Within ωB97X-D3(BJ), gaseous Si(NEt2)(OMe)2 (name: (diethylamido)dimethoxosilicon) is found to have a Hirshfeld atomic charge of Si of 0.36 e, a diethylamido (NEt2) Hirshfeld group charge of -0.06 e, a Hirshfeld fragment charge of each methoxido ligand of -0.14 e, an integrated spin density on the Si atom (Hirshfeld partitioning) of 0.69, a Hirshfeld spin population of the diethylamido group of 0.15 and a Hirshfeld α − β electron population on each methoxo ligand of 0.1.

gaseous Ga(SH) (name: (sulfanyl)gallium) was studied in ωB97M-V//ωB97X-D3(BJ), where its ΔE_relax (cation, neutral geometry → cation geometry) equals 0.00 eV and its E(anion//anion) − E(anion//neutral) equals -0.09 eV.

Within r²SCAN with a full core hole, an O atom (neighbours Ga at 1.87 Å (which has 4 O), Ga at 1.97 Å (4 O), Zn at 2.05 Å (6 O), Zn at 2.06 Å (4 O)) in amorphous In-Ga-Zn oxide (In:Ga:Zn = 2:1:2) (defect-free, quenched sample 3, 1 eV broadening, energy scale calibrated to ZnO's measured peak) (remark: such values missed their lab check; a learned potential made the glass) is found to have an O K-edge absorption threshold (taken at a cross-section of 0.25 Mb) of 533.27 eV, an intensity-weighted mean energy of the O K-edge absorption (528–548 eV) of 538.68 eV, a X-ray absorption peak energy E_p (O K edge, 1st of 3 peaks) of 535.4 eV, an energy of the 2nd of 3 maxima in the oxygen K-edge X-ray absorption spectrum of 538.8 eV and a position of the 3rd of 3 oxygen K-edge X-ray absorption peaks of 546.1 eV.

Within optB88-vdW//rev-vdW-DF2, the Langmuir–Hinshelwood step WOCl4* + SiH3* → WOCl3* + SiH3Cl* on W(110) (remark: this method puts whole depositions too far uphill) is found to have a reaction energy for separately adsorbed reactants and products of -0.41 eV.

Within r²SCAN+rVV10, an MFM capacitor of tetragonal (P4mm) KNbO3 (001) with its TiC(001) top and bottom electrodes shorted (16 cation planes thick, ending in NbO2 below and KO above, rock-salt TiC strained to fit the film, abrupt single-domain model, polarized away from the top interface, planes counted from the interface that the polarization points away from) (remark: not checked against measurements; the electrode is strained by up to 8.1%) is found to have an out-of-plane polar shift between the cation and anion sublattices at cation layer 13 of 0.02 Å, an out-of-plane polar shift between the cation and anion sublattices at cation layer 14 of 0.03 Å, an out-of-plane polar shift between the cation and anion sublattices at cation layer 15 of 0.01 Å and an out-of-plane polar shift between the cation and anion sublattices at cation layer 16 of -0.05 Å.

Within PBEsol on HSE06 geometries, interstitial O in HfZrO4 (Pc) (polar orthorhombic phase, Hf and Zr in alternate (001) planes, charge -1, spin 1/2, about C1 symmetry, nucleus: Zr with 8 O at 2.07 to 2.51 Å, 2.11 Å from the atom with the most spin) (remark: this charge is never the stable one; the isotropic part lacks core polarization) is found to have a b(⁹¹Zr) (axial hf coupling, A∥ = a + 2b) of -0.96 MHz.

A Ga atom (with a share of the trapped electrons; neighbours O at 1.86, 1.87 and 1.87 Å; nearest metal Ga at 2.58 Å; 1.6 Å from the defect) at an O vacancy (charge 0; the missing O was bonded to 2 Ga and 1 Zn; nearest metals Ga at 1.5 Å, Ga at 1.6 Å, Zn at 2.1 Å, Zn at 3.4 Å and Ga at 3.5 Å) in amorphous In-Ga-Zn oxide (In:Ga:Zn = 1:2:1) was studied in r2SCAN (remark: such values missed their lab check; a learned potential made the glass), where its C_Q (e²qQ/h) of ⁷¹Ga equals 6.2 MHz and its electric-field-gradient (EFG) asymmetry η equals 0.42.

AlEt3 adsorbed on fluorinated monoclinic HfO2(001), with 7.6 bridging F per nm² (coverage 0.95 per nm², intact) was studied in r²SCAN+rVV10 (remark: one of several forms of this termination; the surface is metastable, as it has a lower form), where its E_def(surface) equals 0.58 eV, its adsorbate contribution to the deformation energy equals 0.98 eV, its interaction energy (E_int) of the distorted fragments, adsorbate and surface equals -3.62 eV and its nonlocal dispersion component of E_ads equals -0.66 eV.

An O atom (bonded to 3 In and 1 Zn; to 2 In and 1 Zn without the defect; 3.26 Å from the defect) at an O vacancy holding two H (charge 0; as two H on metals; the missing O was bonded to 3 In and 1 Zn; nearest metals In at 2.1 Å, In at 2.2 Å, Zn at 2.3 Å, In at 3.1 Å and In at 3.2 Å) in amorphous In-Ga-Zn oxide (In:Ga:Zn = 10:1:1) was studied in r2SCAN (remark: such values missed their lab check; a learned potential made the glass), where its oxygen-17 quadrupolar coupling C_Q equals 2.52 MHz and its electric-field-gradient (EFG) asymmetry η equals 0.36.

an isolated pair of neutral Tc and Ir atoms (lowest electronic state found, head-on collision, by centre-of-mass energy) was studied in scalar-relativistic PBE0 (remark: not checked against measurements; lacks spin-orbit coupling, which matters here), where its minimum internuclear distance at a collision energy of 1 eV equals 1.726 Å, its minimum internuclear distance at a collision energy of 3 eV equals 1.669 Å, its minimum internuclear distance at a collision energy of 10 eV equals 1.547 Å, its minimum internuclear distance at a collision energy of 30 eV equals 1.385 Å and its minimum internuclear distance at a collision energy of 100 eV equals 1.167 Å.

gaseous Ru(CO)3(NH3) (name: amminetricarbonylruthenium) was studied in ωB97M-V without VV10//ωB97X-D3(BJ) (remark: not checked against measurements), where its isotropic static electronic polarizability equals 14.8 Å3.

a shorted capacitor of polar (Pca21) Hf0.5Zr0.5O2 (001) between N-ended VN(111) electrodes (8 cation planes thick, ordered alloy, rock-salt VN strained to fit the film, abrupt single-domain model, polarization counted from cubic fluorite) was studied in r²SCAN+rVV10 (remark: not checked against measurements), where its second in-plane principal strain ε_2 of the electrode lattice-matched to the film (tension positive) equals 4.3 % and its maximum principal strain of the electrode matched to the film (tensile positive) equals 4.5 %.

the gas-phase reaction GeH3Me → GeH2 + CH4 was studied in r²SCAN-D4//PBE0-D3(BJ) (remark: not checked against measurements), where its reaction enthalpy at 298 K equals 144.2 kJ mol⁻¹.

Within DD-r²SCAN, a Tc substitutional on Ga in β-Ga2O3 (on the Ga site with 6 O neighbours at a mean 2.00 Å, net spin 2 μB at charge +2 and 3 μB at charge +1) is found to have a (+2/+1) defect level above the top of the valence band of 1.22 eV and a (+2/+1) defect level below the bottom of the conduction band of 4.32 eV.

Within a collision-limit estimate on r²SCAN-D4//PBE0-D3(BJ), the gas-phase reaction Al(NMe2)2(OiPr) → Al(NMe2)2 + OiPr (remark: not checked against measurements) is found to have a log10 of an upper bound on the high-pressure rate constant in s⁻¹ at 200 °C of -30.5, a log10 of an upper bound on the high-pressure rate constant in s⁻¹ at 300 °C of -21.6 and a log10 of an upper bound on the high-pressure rate constant in s⁻¹ at 400 °C of -15.4.

oxygen vacancy near the a-SiO2/a-InGaZnO4 interface (1.2 Å into the amorphous InGaZnO4 from interface 2, at a site bonded to 3 In, Fermi level at the VBM of amorphous InGaZnO4, against O2 molecules) was studied in r2SCAN (remark: one site in one model; not converged with the cell's size; an unsure charge correction; not checked against measurements), where its formation energy for a defect charge of -2 equals 7.78 eV.

An In atom (with a share of the trapped electrons; neighbours O at 2.10, 2.12, 2.18 and 2.34 Å; nearest metal In at 2.93 Å; 1.58 Å from the defect) at an O vacancy holding one H (charge -1; as H on metal; the missing O was bonded to 2 In, 1 Ga and 1 Zn; nearest metals In at 1.6 Å, In at 2.0 Å, Zn at 2.2 Å, Ga at 3.3 Å and Ga at 3.4 Å) in glassy InGaZnO4 was studied in r2SCAN (remark: such values missed their lab check, which had only other elements; a learned potential made the glass; metals trap two of the electrons, and in HSE06 such forms are almost never as stable as charge +1), where its ¹¹⁵In quadrupolar coupling constant C_Q equals 245 MHz and its electric-field-gradient (EFG) asymmetry η equals 0.34.

The reaction O-[C3H7Cl2Si]* + MoO2Cl2 → O-MoOCl2(O[C3H7Cl2Si])* at a full inhibitor layer of trichloro(propyl)silane (bound by Si(nPr)Cl3 + H* → SiC3H7Cl2* + HCl; 2.7 per nm²) on amorphous Al2O3 with 7.2 OH/nm² (1.11 nm² cell, gas at 10 Pa) was studied in transition-state theory on HSE06-D3(BJ)//r²SCAN+rVV10 (remark: not checked against measurements; an unconfirmed saddle; one patch of a glass that a learned potential made; the slab has a lower form; with estimated vibrations), where its base-10 logarithm of the unimolecular rate constant from the adsorbed state in s⁻¹ at 400 °C equals 3.1.

HCl/SiO2(0001) (α-quartz, 0.7 molecules nm⁻² adsorbed on the clean siloxane-bridged surface) (1.44 nm² cell) was studied in r²SCAN+rVV10 (remark: a rebuilt layer, which a real surface needn't reach; from a provisional projection), where its mean ICOHP for Cl-Si pairs where the added Cl binds to 1 Si equals -8.52 eV and its ICOBI bond index of the Cl–Si bonds, averaged over added Cl with Si coordination number 1 equals 0.94.

A Sc substitutional on La in hexagonal La2O3 was studied in HSE06 (remark: the carriers may be the host's own; a charge may not be stable), where its upper limit of the stable charge-state range equals 2 e.

Within r²SCAN+rVV10, NH3 adsorbed on bare Ru(10-10) (coverage 1.09 per nm², intact) is found to have an E_def(surface) of 0.03 eV, an adsorbate contribution to the deformation energy of 0.01 eV, an interaction energy (E_int) of the distorted fragments, adsorbate and surface of -1.44 eV, a nonlocal dispersion component of E_ads of -0.18 eV, a ZPE change on adsorption of 0.10 eV and a highest harmonic wavenumber of the adsorbate of 3558 cm^-1.

Gd-doped monoclinic HfO2 (P21/c) with Gd on 6.25% of cation sites and charge-compensating vacancies on 1.56% of O sites (stress-free, one quasi-random Hf30Gd2O63 cell) was studied in r²SCAN+rVV10 (remark: not checked against measurements), where its total energy difference with respect to the polar Pca2_1 polymorph equals -29.7 meV per formula unit.

An Y substitutional on Si in 4H-SiC (4H polytype, charge 0, spin 1/2, on the quasi-cubic site of Si, about Cs symmetry, nucleus: Y with 5 C at 2.20 to 2.91 Å, part of the defect, 2.23 Å from the atom with the most spin) was studied in HSE06 (remark: the isotropic part lacks core polarization), where its smallest-magnitude principal component of A(⁸⁹Y) equals 4.88 MHz, its intermediate-magnitude principal value of the ⁸⁹Y hyperfine tensor equals 7.07 MHz and its ⁸⁹Y principal hyperfine coupling constant (largest in magnitude) equals -34.3 MHz.

gaseous HfH(NMe2)2 (name: bis(dimethylamido)hydridohafnium) was studied in ωB97M-V//ωB97X-D3(BJ), where its ΔE_relax (cation, neutral geometry → cation geometry) equals -0.22 eV.